DFT results

Crystal; Case; Theory; Remark; Energy relative to the polar Pca21 film [meV per formula unit]
charge-compensated Ca-doped tetragonal HfO2 (P42/nmc) with Ca on 3.12% of cation sites and vacancies on 1.56% of O sites; epitaxial constraint: polar phase (001), biaxial strain 0%, orientation of lowest energy for this phase, 1 SQS, Hf31CaO63; r2SCAN meta-GGA; "the same calculation in r2SCAN+rVV10 missed its lab check; the tetragonal cell has distorted in this method"; 62.7
tetragonal (P42/nmc) ZrO2 with Y on 6.25% of the cation sites and compensating vacancies on 1.56% of the O sites; clamped to the polar phase's (111) plane at +2% biaxial strain, in its own lowest orientation, one quasi-random Zr30Y2O63 cell; HSE06 on r2SCAN+rVV10 geometries; "the same calculation in r2SCAN+rVV10 missed its lab check; the tetragonal cell is distorted, and is tetragonal only on average"; -7.5
antipolar Pbca-ZrO2 with 6.25% of the host cations replaced by cerium; epitaxial constraint: polar phase (111), biaxial strain -1%, orientation of lowest energy for this phase, 1 SQS, Zr30Ce2O64; DFT-LDA; not checked against measurements; -9.5
ZrO2:Gd (6.25 cat%) in the monoclinic P21/c phase with compensating V_O on 1.56% of sites; epitaxial constraint: polar phase (001), biaxial strain 0%, orientation of lowest energy for this phase, 1 SQS, Zr30Gd2O63; HSE06 on r2SCAN+rVV10 geometries; not checked against measurements; -40.5
polar orthorhombic (Pca21) ZrO2 with Ca on 3.12% of the cation sites and compensating vacancies on 1.56% of the O sites; epitaxial constraint: polar phase (001), biaxial strain -1%, orientation of lowest energy for this phase, 1 SQS, Zr31CaO63; r2SCAN+rVV10; not checked against measurements; 0.0
antipolar Pbca-Hf0.5Zr0.5O2 with 6.25% of the host cations replaced by cerium; epitaxial constraint: polar phase (001), biaxial strain -1%, orientation of lowest energy for this phase, 1 SQS, Hf15Zr15Ce2O64; HSE06 on r2SCAN+rVV10 geometries; not checked against measurements; -12.9
monoclinic (P21/c) ZrO2 with Ti on 6.25% of the cation sites; clamped to the polar phase's (111) plane at 0% biaxial strain, in its own lowest orientation, one quasi-random Zr30Ti2O64 cell; r2SCAN+rVV10; "not checked against measurements; the monoclinic phase is strongly distorted"; 28.6
tetragonal ZrO2 (P42/nmc); pinned to the (001) surface mesh of the polar phase at -3% biaxial strain, own lowest-energy film orientation; DFT (PBEsol); the same calculation in r2SCAN+rVV10 missed its lab check; -11.6
monoclinic (P21/c) HfO2 with Si on 6.25% of the cation sites; clamped to the polar phase's (001) plane at +1% biaxial strain, in its own lowest orientation, one quasi-random Hf30Si2O64 cell; DFT (PBEsol); "not checked against measurements; the polar phase is strongly distorted"; -56.2
polar orthorhombic (Pca21) Hf0.5Zr0.5O2 with Mg on 3.12% of the cation sites and compensating vacancies on 1.56% of the O sites; clamped to the polar phase's (001) plane at 0% biaxial strain, in its own lowest orientation, one quasi-random Zr16Hf15MgO63 cell; DFT (PBEsol); not checked against measurements; 0.0
charge-compensated Ba-doped tetragonal HfO2 (P42/nmc) with Ba on 3.12% of cation sites and vacancies on 1.56% of O sites; epitaxial constraint: polar phase (111), biaxial strain +1%, orientation of lowest energy for this phase, 1 SQS, Hf31BaO63; r2SCAN+rVV10; "this method missed its lab check; the tetragonal cell is distorted, and is tetragonal only on average"; 47.6
oxygen-deficient ferroelectric o-phase HfO2 (Pca2_1), uncompensated, O-site vacancy fraction 3.12%; clamping: polar-phase (111) plane at -2% biaxial strain, orientation: lowest in energy for this phase, cell: Hf32O62; HSE06 on r2SCAN+rVV10 geometries; not checked against measurements; -0.4
antipolar Pbca-Hf0.5Zr0.5O2 with 6.25% of the host cations replaced by germanium; epitaxial constraint: polar phase (001), biaxial strain +2%, orientation of lowest energy for this phase, 1 SQS, Hf15Zr15Ge2O64; DFT (PBEsol); not checked against measurements; 26.0
Al-doped antipolar orthorhombic Pbca Hf0.5Zr0.5O2 with 6.25% Al on the cation sites and 1.56% charge-compensating O vacancies on the O sites; epitaxial constraint: polar phase (001), biaxial strain +2%, orientation of lowest energy for this phase, 1 SQS, Hf15Zr15Al2O63; DFT-LDA; not checked against measurements; -8.8
monoclinic (P21/c) HfO2; clamped to the polar phase's (111) plane at -1% biaxial strain, in its own lowest orientation; r2SCAN meta-GGA; "not checked against measurements; the monoclinic phase is strongly distorted"; 10.8
polar orthorhombic (Pca21) HfO2 with Al on 6.25% of the cation sites and compensating vacancies on 1.56% of the O sites; epitaxial constraint: polar phase (001), biaxial strain -1%, orientation of lowest energy for this phase, 1 SQS, Hf30Al2O63; r2SCAN+rVV10; not checked against measurements; 0.0
charge-compensated Ba-doped tetragonal ZrO2 (P42/nmc) with Ba on 3.12% of cation sites and vacancies on 1.56% of O sites; epitaxial constraint: polar phase (111), biaxial strain +3%, orientation of lowest energy for this phase, 1 SQS, Zr31BaO63; DFT (PBEsol); "the same calculation in r2SCAN+rVV10 missed its lab check; the tetragonal cell is distorted, and is tetragonal only on average"; -6.8
tetragonal (P42/nmc) Hf0.5Zr0.5O2 with Ti on 6.25% of the cation sites; clamped to the polar phase's (001) plane at +1% biaxial strain, in its own lowest orientation, one quasi-random Hf15Zr15Ti2O64 cell; DFT-LDA; "the same calculation in r2SCAN+rVV10 missed its lab check; the tetragonal cell is distorted, and is tetragonal only on average"; 34.8
Gd-doped antipolar orthorhombic Pbca Hf0.5Zr0.5O2 with 6.25% Gd on the cation sites and 1.56% charge-compensating O vacancies on the O sites; epitaxial constraint: polar phase (001), biaxial strain +1%, orientation of lowest energy for this phase, 1 SQS, Hf15Zr15Gd2O63; r2SCAN+rVV10; not checked against measurements; -15.6
monoclinic (P21/c) ZrO2 with Al on 6.25% of the cation sites and compensating vacancies on 1.56% of the O sites; clamped to the polar phase's (001) plane at +2% biaxial strain, in its own lowest orientation, one quasi-random Zr30Al2O63 cell; r2SCAN+rVV10; "not checked against measurements; the polar phase is strongly distorted"; -56.8
tetragonal Hf0.5Zr0.5O2:Si (P42/nmc, Si at 6.25% of cations); epitaxial constraint: polar phase (111), biaxial strain -1%, orientation of lowest energy for this phase, 1 SQS, Hf15Zr15Si2O64; DFT (PBEsol); "the same calculation in r2SCAN+rVV10 missed its lab check; the tetragonal cell is distorted, and is tetragonal only on average"; -32.3
tetragonal (P42/nmc) HfO2 with Mg on 3.12% of the cation sites and compensating vacancies on 1.56% of the O sites; clamped to the polar phase's (001) plane at -3% biaxial strain, in its own lowest orientation, one quasi-random Hf31MgO63 cell; DFT (PBEsol); "the same calculation in r2SCAN+rVV10 missed its lab check; the tetragonal cell is distorted, and is tetragonal only on average"; 17.5
tetragonal Hf0.5Zr0.5O2 (P42/nmc); epitaxial constraint: polar phase (111), biaxial strain -1%, orientation of lowest energy for this phase, 1 SQS, Hf16Zr16O64; r2SCAN meta-GGA; the same calculation in r2SCAN+rVV10 missed its lab check; 52.4
polar orthorhombic (Pca21) Hf0.5Zr0.5O2 with Sc on 6.25% of the cation sites and compensating vacancies on 1.56% of the O sites; epitaxial constraint: polar phase (111), biaxial strain +1%, orientation of lowest energy for this phase, 1 SQS, Hf15Zr15Sc2O63; DFT (PBEsol); not checked against measurements; 0.0